{"formula": "trigonal Sc2Zr3N4 (10-14)", "sg": "No. 164", "xc": "r²SCAN", "work function [eV]": 2.76}
{"formula": "cubic ScNi4Sn (100)", "sg": "No. 216", "case": "no spin", "xc": "r²SCAN", "work function [eV]": 3.68}